We ran r²SCAN on tetragonal CdNa2O2 (space group P4_2/nmc) and found that its density is 4.21 g/cm³, its energy above competing phases is 106 meV/atom and its cohesive energy is 3.02 eV/atom.